Q: What does ωB97M-V//r2SCAN+rVV10 give for the reaction Ga* + 3 F* + 3 CF3COOH(g) → Ga vacancy + Ga(CF3COO)3(g) + 3 HF(g) at a top Ga atom (originally bonded to 5 F) on GaF<sub>3</sub>(01-12) at its fivefold site (A = 2.01 nm² per surface cell) (remark: r2SCAN+rVV10 missed its lab check on which materials etch)?
A: The ΔE<sub>overall</sub> per atom removed is 4.08 eV.